{"formula": "CsCl-type ruthenium monosilicide", "sg": "Pm-3m, #221", "case": "(110) face", "xc": "RPBE", "remark": "on (110), next to Ru", "RPBE transition-state energy for H₂ dissociation [eV]": 0.12, "dissociative chemisorption energy of H₂ with fragments on neighbouring sites at the RPBE level [eV]": 0.09}